{"compound": "CoCuSn₄", "space_group": "P4/mmm", "method": "DFT (r2SCAN)", "formation energy [eV atom⁻¹]": 0.06}